Calculated properties

Q: What does B3LYP-D4/C-PCM with 12 explicit outer waters give for the aqueous [Cr(C$_{6}$H$_{4}$O$_{2}$)$_{2}$(H$_{2}$O)$_{2}$]⁻ ion (octahedral, quartet, ligand bound by 4 phenolic O; ligand, in any protonation state: catecholate)?
A: The mean bond length from Cr to the ligand's phenolic O is 1.973 Å, the mean chromium–oxygen distance for inner-sphere water ligands is 2.045 Å, the number of H-bonds donated by the solute to the outer waters is 4 and the number of hydrogen bonds donated to the solute by outer-shell water molecules is 7.